Relaxed structures from a DFT study of interstitial O near the interface of SiO2 on the polar faces of 4H-SiC

They can include metastable forms and reference structures, such as a clean host or a free molecule. Learned potentials proposed many of the starting structures, and made any amorphous part.

A periodic cell (C91H8O64Si120, charge -2), relaxed in HSE06:
283
Lattice="11.0972 0 0 -0.4268 11.089 0 -0.8096 0.6209 25.9901" pbc="T T T"
C 3.148 7.593 0.645
C 4.912 1.653 0.666
C 6.146 6.815 0.674
C 8.256 9.029 0.724
C 10.843 0.108 0.791
C 7.951 1.041 0.76
C 1.88 2.373 0.807
C 10.003 3.047 0.822
C 7.01 3.89 0.803
C 4.013 4.619 0.772
C 0.957 5.292 0.766
C 9.176 6.063 0.819
C 0.17 8.282 0.825
C 5.29 9.804 0.799
C 2.313 10.55 0.778
Si 2.762 5.801 1.236
Si 3.615 2.946 1.297
Si 5.655 5.093 1.31
Si 7.828 7.301 1.345
Si 4.864 8.051 1.317
Si 7.015 10.32 1.294
Si 1.458 0.658 1.403
Si 6.575 2.18 1.364
Si 0.601 3.572 1.415
Si 8.712 4.316 1.406
Si 1.893 8.799 1.355
Si 9.967 9.492 1.393
Si 4.026 11.05 1.369
Si 9.621 1.359 1.522
Si -0.235 6.573 1.459
C 3.599 2.862 3.236
C 5.733 5.107 3.242
C 2.709 5.852 3.202
C 7.857 7.308 3.237
C 4.865 8.052 3.215
C 1.889 8.795 3.249
C 7.017 10.303 3.211
C 1.456 0.654 3.285
C 6.579 2.143 3.255
C 0.606 3.599 3.294
C 8.722 4.35 3.282
C -0.242 6.566 3.313
C 9.984 9.512 3.275
C 4.022 11.026 3.255
C 9.589 1.379 3.356
Si 4.43 6.321 3.838
Si 6.573 8.556 3.837
Si 6.154 0.422 3.873
Si 3.172 1.164 3.889
Si 0.2 1.885 3.938
Si 8.281 2.626 3.902
Si 5.291 3.383 3.864
Si 2.332 4.117 3.853
Si 10.431 4.835 3.907
Si 7.42 5.585 3.874
Si 1.476 7.066 3.886
Si 9.559 7.794 3.895
Si 3.596 9.291 3.864
Si 0.605 10.015 3.891
Si 8.71 10.741 3.911
C 4.439 6.334 5.748
C 6.574 8.554 5.742
C 6.154 0.406 5.767
C 3.167 1.15 5.789
C 0.187 1.885 5.812
C 8.283 2.622 5.784
C 5.301 3.369 5.768
C 2.327 4.113 5.763
C 10.429 4.84 5.787
C 7.435 5.588 5.768
C 1.469 7.071 5.778
C 9.565 7.799 5.78
C 3.593 9.29 5.765
C 0.604 10.018 5.787
C 8.708 10.744 5.792
Si 1.466 0.654 6.418
Si 9.564 1.385 6.395
Si 6.571 2.127 6.389
Si 3.599 2.878 6.399
Si 0.626 3.618 6.394
Si 8.714 4.352 6.386
Si 5.717 5.102 6.37
Si 2.746 5.836 6.394
Si -0.236 6.572 6.384
Si 7.848 7.318 6.373
Si 4.869 8.054 6.378
Si 1.891 8.79 6.4
Si 9.994 9.52 6.407
Si 6.998 10.266 6.403
Si 4.022 11.01 6.402
C 7.845 7.325 8.248
C 1.462 0.658 8.305
C 9.561 1.379 8.267
C 6.568 2.114 8.269
C 3.6 2.872 8.296
C 0.627 3.617 8.268
C 8.716 4.346 8.262
C 5.713 5.102 8.252
C 2.744 5.833 8.289
C -0.232 6.574 8.257
C 4.873 8.056 8.272
C 1.892 8.791 8.288
C 9.995 9.525 8.291
C 7 10.269 8.295
C 4.022 11.008 8.296
Si 6.976 3.847 8.846
Si 9.145 6.105 8.835
Si 7.859 0.908 8.927
Si 4.87 1.639 8.948
Si 1.894 2.391 8.931
Si 10.024 3.094 8.86
Si 4.021 4.597 8.922
Si 1.035 5.337 8.914
Si 6.148 6.821 8.897
Si 3.174 7.56 8.919
Si 0.183 8.292 8.91
Si 8.281 9.036 8.914
Si 5.295 9.773 8.932
Si 2.318 10.514 8.926
Si -0.681 11.255 8.919
C 10.036 3.08 10.716
C 6.966 3.836 10.692
C 9.144 6.109 10.679
C 7.863 0.912 10.834
C 1.892 2.398 10.828
C 4.025 4.596 10.819
C 1.032 5.333 10.812
C 6.148 6.821 10.79
C 3.177 7.564 10.815
C 0.178 8.285 10.798
C 8.28 9.033 10.805
C 5.295 9.774 10.831
C 2.314 10.514 10.81
C -0.685 11.262 10.807
C 4.869 1.636 10.868
Si 8.715 4.341 11.102
Si 1.458 0.665 11.413
Si 5.756 5.082 11.401
Si 2.749 5.836 11.433
Si -0.276 6.548 11.401
Si 7.864 7.285 11.399
Si 1.882 8.79 11.426
Si 9.997 9.531 11.407
Si 7.006 10.27 11.449
Si 9.571 1.413 11.47
Si 6.59 2.155 11.467
Si 3.59 2.885 11.496
Si 0.588 3.612 11.458
Si 4.883 8.051 11.469
Si 4.009 10.988 11.49
C 8.721 4.324 12.822
C 1.461 0.663 13.262
C 5.801 5.071 13.271
C 2.767 5.851 13.306
C -0.304 6.518 13.296
C 7.882 7.253 13.288
C 1.861 8.785 13.3
C 9.999 9.542 13.273
C 7.005 10.267 13.331
C 9.568 1.437 13.438
C 6.602 2.169 13.395
C 3.571 2.897 13.428
C 0.556 3.618 13.398
C 4.896 8.045 13.398
C 4.005 10.97 13.41
Si 10.178 4.774 13.849
Si 7.619 5.415 13.818
Si 8.342 2.87 13.889
Si 4.526 6.282 13.924
Si 1.41 7.047 13.878
Si 9.575 7.796 13.852
Si 0.599 10.037 13.892
Si 8.713 10.757 13.948
Si 6.157 0.42 13.971
Si 3.142 1.137 13.968
Si 0.214 1.87 13.994
Si 5.32 3.413 13.988
Si 2.265 4.182 13.986
Si 6.638 8.508 13.957
Si 3.54 9.204 14.041
C 8.712 4.389 15.139
H 1.268 7.097 15.327
O 4.669 6.154 15.528
O 9.511 7.915 15.482
O 0.637 10.217 15.535
O 6.066 0.409 15.588
O 2.932 1.002 15.599
O 0.433 1.679 15.628
O 5.405 3.63 15.59
O 2.13 4.478 15.584
O 6.949 8.546 15.582
O 8.71 10.466 15.573
O 3.309 8.948 15.661
Si 8.442 8.955 16.134
Si 1.481 0.56 16.217
H 8.653 4.448 16.22
Si 5.328 4.994 16.559
Si 2.515 5.15 17.007
Si 6.252 0.731 17.144
O 2.389 6.767 17.085
Si 3.051 8.245 17.118
O 7.579 1.628 17.301
O 6.599 5.397 17.313
O 3.978 4.694 17.47
O 4.988 1.562 17.72
O 8.665 8.876 17.704
O 4.488 8.187 17.833
O 1.169 11.501 17.827
O 5.988 10.398 17.905
O 1.462 4.472 18.045
O 10.036 1.54 18.089
O 2.062 9.119 18.073
Si 8.584 2.121 18.451
H -0.325 1.898 18.594
O 8.614 3.729 18.579
Si 5.504 9.071 18.699
O 8.793 6.442 18.814
Si 1.448 10.332 18.947
Si 8.294 7.958 18.979
Si 4.57 2.267 19.111
O 2.984 2.571 19.153
O 6.709 8.128 19.177
Si 1.855 3.684 19.389
O 5.435 3.546 19.496
Si 8.562 5.021 19.543
O 0.043 10.028 19.681
O 8.056 1.461 19.845
O 0.522 2.964 19.999
H 4.946 6.026 19.95
O 4.766 9.564 20.039
O 4.928 1.181 20.244
O 2.458 10.705 20.183
O 9.032 8.584 20.265
Si 5.663 4.846 20.421
O 2.369 4.783 20.462
O 7.257 5.09 20.484
O 9.822 4.827 20.566
Si 4.011 10.814 20.692
Si 10.058 9.678 20.831
Si -0.452 3.591 21.175
Si 8.663 1.18 21.308
O 9.205 10.967 21.315
O 0.982 6.747 21.616
O 9.637 2.439 21.677
Si 1.725 5.328 21.837
O 5.159 4.489 21.935
O -0.284 9.012 22.105
O 4.501 10.79 22.241
O 7.368 1.013 22.284
O 0.59 4.216 22.278
Si 0.187 7.607 22.732
O 2.933 5.595 22.859
Si 5.613 11.616 23.109
O 9.99 6.741 23.214
Si 4.388 4.994 23.251
O 5.234 1.685 23.866
O 5.37 6.03 24.021
O 1.194 7.813 23.982
O 8.847 4.448 24.138
O 9.766 2.037 24.343
O 4.029 3.809 24.255
O 3.93 8.094 24.273
O 6.666 8.304 24.304
O 6.137 10.707 24.324
O 2.659 1.551 24.377
O 2.346 10.044 24.366
O 8.69 10.406 24.369
O 0.006 11.251 24.366
Si 9.599 5.867 24.51
Si 4.051 2.303 24.773
Si 5.339 7.459 24.787
Si 2.441 8.475 24.781
Si 7.285 9.716 24.863
Si 1.517 11.296 24.926
Si 9.638 11.636 24.922
Si 8.803 3.116 25.091
O -0.099 5.671 25.335
O 7.46 2.128 25.374
O 8.546 6.753 25.372
H 1.019 3.023 25.702
H 6.204 4.513 25.698
H -0.664 8.853 25.721
H 4.456 10.446 25.697

A periodic cell (C91H8O64Si120, charge +1, net moment 1 μB), relaxed in HSE06:
283
Lattice="11.0972 0 0 -0.4268 11.089 0 -0.8096 0.6209 25.9901" pbc="T T T"
C 6.132 6.808 0.644
C 3.146 7.596 0.633
C 4.914 1.603 0.722
C 0.924 5.276 0.743
C 8.24 9.024 0.699
C 10.832 0.094 0.785
C 7.947 1.031 0.753
C 1.868 2.356 0.804
C 10 3.029 0.819
C 7.017 3.86 0.791
C 9.163 6.051 0.78
C 0.157 8.272 0.815
C 5.286 9.783 0.8
C 2.302 10.543 0.781
C 4.005 4.59 1.065
Si 2.658 5.884 1.22
Si 5.788 5.119 1.336
Si 7.832 7.303 1.315
Si 4.859 8.044 1.316
Si 1.87 8.802 1.346
Si 7.011 10.309 1.286
Si 1.434 0.628 1.402
Si 6.582 2.151 1.383
Si 3.59 2.779 1.357
Si 0.585 3.555 1.414
Si 8.73 4.303 1.39
Si -0.263 6.573 1.442
Si 9.952 9.482 1.378
Si 4.017 10.999 1.39
Si 9.616 1.344 1.517
C 5.716 5.087 3.242
C 2.732 5.81 3.182
C 7.853 7.296 3.217
C 4.864 8.037 3.212
C 1.886 8.78 3.239
C 7.014 10.293 3.207
C 1.448 0.641 3.283
C 6.581 2.13 3.265
C 3.596 2.855 3.259
C 0.601 3.585 3.291
C 8.72 4.338 3.27
C -0.248 6.55 3.298
C 9.975 9.5 3.265
C 4.018 11.003 3.267
C 9.585 1.367 3.352
Si 4.437 6.325 3.846
Si 6.576 8.549 3.833
Si 6.155 0.404 3.88
Si 3.16 1.121 3.899
Si 0.191 1.869 3.941
Si 8.287 2.613 3.906
Si 5.302 3.355 3.881
Si 2.309 4.091 3.868
Si 10.426 4.823 3.905
Si 7.441 5.581 3.869
Si 1.459 7.063 3.868
Si 9.555 7.786 3.886
Si 3.591 9.274 3.87
Si 0.594 9.999 3.886
Si 8.707 10.731 3.91
C 4.439 6.321 5.744
C 6.576 8.544 5.737
C 6.155 0.4 5.769
C 3.167 1.142 5.785
C 0.185 1.876 5.813
C 8.283 2.616 5.787
C 5.3 3.36 5.769
C 2.322 4.102 5.766
C 10.424 4.829 5.784
C 7.429 5.578 5.759
C 1.471 7.053 5.758
C 9.564 7.788 5.771
C 3.592 9.279 5.764
C 0.604 10.006 5.778
C 8.709 10.738 5.792
Si 1.462 0.642 6.413
Si 9.564 1.379 6.402
Si 6.575 2.119 6.395
Si 3.597 2.865 6.399
Si 0.615 3.605 6.402
Si 8.713 4.342 6.387
Si 5.719 5.091 6.374
Si 2.743 5.826 6.39
Si -0.242 6.56 6.378
Si 7.851 7.311 6.369
Si 4.871 8.05 6.371
Si 1.89 8.78 6.392
Si 9.995 9.512 6.399
Si 7 10.259 6.398
Si 4.025 11.001 6.401
C 1.467 0.649 8.294
C 9.565 1.383 8.279
C 6.571 2.117 8.279
C 3.602 2.864 8.287
C 0.62 3.609 8.282
C 8.714 4.345 8.266
C 5.717 5.093 8.259
C 2.742 5.83 8.278
C -0.235 6.566 8.256
C 7.852 7.317 8.251
C 4.872 8.054 8.26
C 1.89 8.782 8.278
C 10.001 9.519 8.281
C 7 10.268 8.287
C 4.024 11.006 8.293
Si 9.147 6.09 8.847
Si 7.861 0.904 8.923
Si 4.875 1.635 8.949
Si 1.899 2.378 8.919
Si 10.008 3.103 8.884
Si 6.991 3.844 8.861
Si 4.011 4.59 8.9
Si 1.035 5.335 8.908
Si 6.145 6.825 8.875
Si 3.174 7.557 8.907
Si 0.184 8.284 8.905
Si 8.286 9.042 8.891
Si 5.296 9.773 8.922
Si 2.322 10.506 8.917
Si -0.673 11.249 8.907
C 6.984 3.845 10.731
C 9.142 6.098 10.715
C 7.868 0.914 10.825
C 1.906 2.386 10.81
C 10.011 3.103 10.769
C 4.004 4.591 10.796
C 1.036 5.333 10.804
C 6.144 6.831 10.767
C 3.179 7.565 10.802
C 0.181 8.275 10.797
C 8.288 9.059 10.782
C 5.299 9.778 10.822
C 2.325 10.509 10.799
C -0.669 11.257 10.788
C 4.882 1.639 10.879
Si 8.707 4.355 11.225
Si 5.715 5.088 11.319
Si 7.864 7.331 11.322
Si 1.471 0.656 11.4
Si 9.583 1.391 11.449
Si 0.612 3.602 11.425
Si 2.745 5.847 11.42
Si -0.262 6.541 11.415
Si 1.887 8.791 11.42
Si 10.011 9.53 11.394
Si 7.002 10.281 11.438
Si 6.606 2.147 11.478
Si 3.595 2.879 11.493
Si 4.875 8.065 11.454
Si 4.013 10.986 11.493
C 8.678 4.382 13.046
C 1.484 0.655 13.243
C 5.729 5.097 13.211
C 7.865 7.332 13.236
C 0.602 3.587 13.312
C 2.766 5.866 13.3
C -0.291 6.493 13.328
C 1.866 8.789 13.29
C 10.011 9.525 13.258
C 7.005 10.289 13.32
C 9.605 1.395 13.373
C 6.646 2.17 13.421
C 3.602 2.908 13.449
Si 7.442 5.598 13.448
C 4.889 8.066 13.387
C 4.015 10.973 13.416
Si 9.594 7.793 13.849
Si 2.261 4.186 13.949
Si 10.307 4.714 13.904
Si 4.492 6.326 13.901
Si 1.419 7.066 13.889
Si 6.612 8.566 13.949
Si 0.61 10.04 13.887
Si 8.729 10.742 13.919
Si 6.159 0.426 13.994
Si 3.152 1.132 13.974
Si 0.24 1.853 13.964
Si 8.43 2.761 13.958
Si 5.362 3.409 13.969
Si 3.53 9.216 14.055
C 9.391 3.77 15.292
H 1.281 7.139 15.335
O 1.97 4.54 15.51
O 4.763 6.181 15.51
O 9.472 7.896 15.467
O 0.638 10.221 15.523
O 8.718 10.477 15.541
O 6.081 0.448 15.603
O 2.934 1.002 15.594
O 0.445 1.679 15.594
O 5.587 3.707 15.57
O 6.949 8.55 15.563
O 3.305 8.914 15.663
Si 8.442 8.981 16.125
Si 1.482 0.562 16.22
H 9.46 3.765 16.373
Si 5.149 4.956 16.521
Si 2.326 5.127 16.977
O 2.387 6.742 17.081
Si 3.012 8.245 17.143
Si 6.199 0.756 17.181
O 3.804 4.565 17.31
O 7.478 1.717 17.383
O 4.87 1.523 17.703
O 6.204 5.352 17.66
O 8.684 8.922 17.685
O 1.165 11.512 17.823
O 4.444 8.211 17.871
O 5.984 10.404 17.89
O 9.981 1.527 18.028
O 1.304 4.398 17.966
O 1.992 9.111 18.051
Si 8.576 2.163 18.478
O 8.695 3.79 18.535
H -0.365 1.81 18.56
Si 5.506 9.086 18.707
O 8.904 6.494 18.755
Si 8.327 7.995 18.961
Si 1.427 10.338 18.952
Si 4.475 2.286 19.092
O 6.715 8.079 19.066
O 2.915 2.671 19.188
Si 5.839 5.087 19.272
O 5.421 3.539 19.354
Si 1.723 3.749 19.405
Si 8.682 5.077 19.531
H 4.803 5.995 19.742
O 0.017 10.077 19.682
O 8.093 1.555 19.898
O 0.429 2.946 20.003
O 4.847 9.612 20.072
O 4.886 1.231 20.233
O 7.192 5.224 20.152
O 2.482 10.678 20.154
O 2.019 4.987 20.341
O 8.974 8.657 20.26
O 9.795 4.854 20.671
Si 4.022 10.849 20.689
Si 10.042 9.711 20.843
Si -0.407 3.621 21.255
Si 8.688 1.243 21.363
O 9.205 11.006 21.357
O 9.648 2.489 21.771
O 1.218 6.778 21.783
Si 1.935 5.277 22.008
O 3.607 4.747 22.08
O -0.29 8.973 22.055
O 4.487 10.871 22.249
O 7.367 1.079 22.322
O 0.669 4.183 22.334
Si 0.238 7.604 22.735
Si 6.02 0.61 23.115
O 10.023 6.715 23.178
Si 3.829 5.15 23.619
O 2.34 5.731 23.762
O 5.203 1.801 23.861
O 5.166 6.029 24.025
O 8.817 4.452 24.145
O 1.025 8.038 24.094
O 3.9 8.173 24.273
O 6.623 8.324 24.271
O 6.095 10.763 24.338
O 2.625 1.613 24.419
O 9.77 2.038 24.361
O 2.415 10.122 24.394
O 8.662 10.417 24.354
O 0.001 11.241 24.369
Si 9.591 5.871 24.465
O 3.966 3.916 24.668
Si 5.296 7.485 24.728
Si 4.027 2.324 24.826
Si 2.399 8.536 24.752
Si 7.246 9.743 24.827
Si 1.509 11.325 24.92
Si 9.628 11.627 24.904
Si 8.794 3.114 25.076
O -0.137 5.651 25.342
O 8.538 6.766 25.34
O 7.446 2.132 25.377
H 1.027 3.005 25.698
H 6.202 4.49 25.687
H -0.665 8.842 25.71
H 4.439 10.432 25.698

A periodic cell (C91H8O63Si120), relaxed in r2SCAN:
282
Lattice="11.0972 0 0 -0.4268 11.089 0 -0.8096 0.6209 25.9901" pbc="T T T"
C 6.149 6.798 0.62
C 3.147 7.575 0.592
C 7.946 1.023 0.732
C 4.909 1.634 0.652
C 0.945 5.272 0.734
C 8.252 9.015 0.684
C 2.311 10.533 0.737
C 10.837 0.091 0.752
C 1.871 2.352 0.775
C 10.004 3.028 0.786
C 7.02 3.864 0.765
C 9.175 6.047 0.773
C 0.166 8.266 0.782
C 5.285 9.784 0.766
C 4.013 4.592 0.973
Si 2.693 5.854 1.224
Si 6.58 2.156 1.346
Si 3.594 2.825 1.317
Si 5.756 5.105 1.308
Si 7.839 7.295 1.307
Si 4.864 8.037 1.284
Si 1.882 8.791 1.316
Si 7.013 10.3 1.265
Si 4.02 11.016 1.347
Si 1.444 0.626 1.373
Si 0.59 3.551 1.392
Si 8.731 4.3 1.371
Si -0.249 6.566 1.425
Si 9.963 9.479 1.361
Si 9.619 1.342 1.492
C 6.579 2.131 3.233
C 3.596 2.856 3.236
C 8.723 4.338 3.249
C 5.723 5.09 3.227
C 2.724 5.824 3.184
C 7.857 7.295 3.204
C 4.865 8.037 3.183
C 1.888 8.78 3.214
C 9.981 9.499 3.245
C 7.015 10.291 3.184
C 4.019 11.01 3.231
C 1.452 0.639 3.256
C 9.587 1.366 3.326
C 0.604 3.585 3.268
C -0.243 6.552 3.28
Si 4.437 6.323 3.836
Si 6.574 8.547 3.822
Si 3.594 9.277 3.85
Si 6.154 0.406 3.861
Si 3.162 1.129 3.882
Si 0.194 1.869 3.925
Si 8.285 2.613 3.889
Si 5.3 3.359 3.865
Si 2.314 4.096 3.855
Si 10.429 4.823 3.893
Si 7.439 5.579 3.859
Si 1.462 7.066 3.866
Si 9.558 7.786 3.878
Si 0.599 10.001 3.875
Si 8.708 10.729 3.896
C 7.428 5.58 5.749
C 4.438 6.325 5.737
C 6.572 8.546 5.726
C 3.592 9.281 5.749
C 6.152 0.4 5.753
C 3.165 1.145 5.775
C 0.184 1.877 5.797
C 8.281 2.615 5.769
C 5.298 3.362 5.759
C 2.323 4.106 5.755
C 10.425 4.832 5.77
C 1.47 7.058 5.756
C 9.563 7.79 5.762
C 0.602 10.009 5.77
C 8.707 10.737 5.776
Si 1.459 0.646 6.417
Si 9.561 1.377 6.395
Si 6.572 2.118 6.39
Si 3.595 2.87 6.403
Si 0.617 3.609 6.396
Si 8.712 4.342 6.382
Si 5.716 5.095 6.374
Si 2.743 5.829 6.396
Si -0.242 6.562 6.38
Si 7.846 7.314 6.369
Si 4.869 8.052 6.378
Si 1.89 8.785 6.396
Si 9.991 9.514 6.404
Si 6.998 10.259 6.399
Si 4.022 11.002 6.4
C 7.843 7.322 8.244
C 1.459 0.657 8.301
C 9.558 1.379 8.266
C 6.565 2.115 8.269
C 3.595 2.872 8.294
C 0.623 3.616 8.268
C 8.713 4.346 8.257
C 5.71 5.1 8.253
C 2.741 5.832 8.287
C -0.234 6.572 8.254
C 4.869 8.054 8.269
C 1.889 8.788 8.282
C 9.992 9.524 8.286
C 6.997 10.268 8.29
C 4.018 11.007 8.291
Si 9.141 6.103 8.842
Si 7.856 0.905 8.933
Si 1.89 2.389 8.94
Si 10.02 3.094 8.869
Si 6.976 3.846 8.855
Si 4.016 4.597 8.932
Si 1.032 5.337 8.923
Si 6.145 6.822 8.903
Si 3.17 7.559 8.928
Si 0.179 8.293 8.916
Si 8.278 9.037 8.92
Si 5.293 9.774 8.936
Si 2.314 10.512 8.931
Si -0.684 11.254 8.926
Si 4.866 1.639 8.954
C 10.033 3.089 10.731
C 6.968 3.842 10.706
C 9.141 6.113 10.691
C 7.859 0.917 10.84
C 1.887 2.403 10.839
C 4.019 4.603 10.83
C 1.029 5.339 10.824
C 6.145 6.825 10.795
C 3.171 7.567 10.827
C 0.174 8.292 10.805
C 8.276 9.04 10.812
C 5.291 9.78 10.835
C 2.309 10.518 10.815
C -0.688 11.267 10.813
C 4.863 1.643 10.874
Si 8.714 4.348 11.125
Si 1.453 0.669 11.431
Si 5.75 5.089 11.414
Si -0.278 6.558 11.418
Si 7.858 7.295 11.414
Si 1.876 8.797 11.444
Si 9.993 9.538 11.425
Si 9.567 1.417 11.482
Si 6.585 2.157 11.479
Si 3.583 2.893 11.515
Si 0.589 3.621 11.48
Si 2.743 5.841 11.461
Si 4.879 8.058 11.48
Si 6.999 10.276 11.467
Si 4.004 10.995 11.499
C 8.718 4.336 12.854
C 1.455 0.675 13.28
C 5.791 5.081 13.285
C 2.758 5.859 13.344
C -0.31 6.535 13.316
C 7.874 7.268 13.304
C 1.855 8.798 13.321
C 9.994 9.555 13.293
C 6.594 2.177 13.408
C 0.557 3.636 13.432
C 4.89 8.058 13.408
C 6.996 10.28 13.352
C 3.999 10.982 13.416
C 9.564 1.448 13.454
C 3.565 2.911 13.455
Si 7.604 5.436 13.837
Si 8.33 2.87 13.911
Si 10.181 4.793 13.877
Si 4.52 6.3 13.938
Si 1.403 7.064 13.91
Si 9.568 7.812 13.878
Si 0.594 10.052 13.924
Si 6.143 0.431 13.997
Si 3.14 1.147 13.987
Si 0.21 1.883 14.017
Si 5.315 3.419 14.002
Si 6.628 8.523 13.983
Si 8.706 10.772 13.971
Si 2.262 4.195 14.054
Si 3.538 9.223 14.055
C 8.681 4.409 15.16
H 1.25 7.114 15.358
O 4.685 6.177 15.546
O 9.499 7.934 15.508
O 6.017 0.44 15.615
O 2.939 1.02 15.618
O 0.435 1.707 15.65
O 5.41 3.635 15.614
O 6.936 8.564 15.612
O 0.635 10.24 15.569
O 8.699 10.492 15.598
O 2.146 4.478 15.673
O 3.328 8.987 15.677
Si 1.486 0.591 16.246
H 8.623 4.463 16.248
Si 8.432 8.98 16.164
Si 5.332 5.006 16.552
Si 2.545 5.193 17.086
O 2.418 6.81 17.098
Si 3.069 8.291 17.138
Si 6.191 0.77 17.176
O 7.502 1.698 17.325
O 6.655 5.417 17.261
O 4.031 4.745 17.527
O 8.663 8.911 17.735
O 4.903 1.58 17.768
O 1.61 0.486 17.86
O 4.506 8.203 17.855
O 5.97 10.439 17.938
O 10 1.573 18.037
O 2.085 9.179 18.086
O 1.547 4.615 18.232
H -0.335 1.938 18.503
Si 8.555 2.134 18.461
O 8.588 3.741 18.648
Si 5.508 9.1 18.73
O 8.804 6.456 18.816
Si 8.299 7.975 19.001
Si 1.453 10.384 18.963
Si 4.601 2.313 19.183
O 6.71 8.142 19.201
O 3.068 2.788 19.415
O 5.606 3.525 19.478
Si 1.853 3.84 19.621
Si 8.59 5.053 19.586
O 0.039 10.06 19.672
O 8.061 1.404 19.838
O 0.505 2.963 20.015
H 4.866 5.895 20.116
O 4.762 9.584 20.074
O 2.454 10.764 20.207
O 4.963 1.208 20.3
O 9.044 8.58 20.294
Si 5.734 4.772 20.491
O 7.285 5.183 20.535
O 9.839 4.848 20.613
Si 4.006 10.841 20.717
Si 10.083 9.675 20.838
Si -0.475 3.568 21.2
Si 8.66 1.15 21.308
O 9.227 10.953 21.367
O 1.025 6.666 21.493
Si 1.725 5.189 21.613
O 9.587 2.439 21.688
O 5.284 4.281 21.998
O -0.205 8.972 22.068
O 7.361 0.997 22.292
O 0.585 4.178 22.306
O 4.46 10.809 22.285
O 3.015 5.463 22.571
Si 0.247 7.529 22.625
Si 6.022 0.552 23.11
O 10.032 6.701 23.142
Si 4.408 4.918 23.187
O 5.238 1.758 23.85
O 1.259 7.709 23.895
O 5.343 6.005 23.966
O 8.842 4.444 24.101
O 3.939 8.081 24.233
O 6.667 8.305 24.245
O 9.784 2.037 24.313
O 3.944 3.877 24.342
O 2.326 10.019 24.315
O 8.673 10.409 24.32
O 6.103 10.727 24.342
O -0.001 11.23 24.325
O 2.655 1.543 24.351
Si 9.614 5.86 24.444
Si 5.354 7.446 24.714
Si 2.438 8.452 24.706
Si 4.031 2.317 24.754
Si 7.271 9.722 24.82
Si 1.509 11.278 24.878
Si 9.632 11.626 24.873
Si 8.805 3.109 25.044
O 7.459 2.119 25.329
O -0.085 5.655 25.293
O 8.563 6.76 25.313
H 1.022 3 25.668
H 6.216 4.496 25.66
H -0.675 8.836 25.676
H 4.447 10.43 25.663
